{"compound": "gaseous MgI", "system": "name: magnesium monoiodide", "method": "ωB97X-D3(BJ)", "interatomic distance d(Mg-I) [angstrom]": 2.543}